Calculated properties

Calculations on YSc₂Al₂N₅ (R3m) with LDA (remark: doubtful: the gap is so narrow that the bands may be inverted) yield a hole mass (harmonic mean over directions) of 0.429 m_e.
With mBJ, we obtain for MgScGaO₄ (R3m) a hole mass (harmonic mean over directions) of 1.683 m_e.
Calculations on InGa₂PAs₂ (I4̄m2) with LDA yield a hole mass (harmonic mean over directions) of 0.063 m_e, a shear modulus (Hill average) of 40.21 GPa, a Young's modulus (Hill average) of 101.8 GPa, an elastic constant C11 of 133.5 GPa and an elastic constant C12 of 28.58 GPa.
Calculations on rocksalt RbBr (+3% biaxial strain in the (110) plane, other dimensions held) with r²SCAN yield a hole mass (harmonic mean over directions) of 1.811 m_e.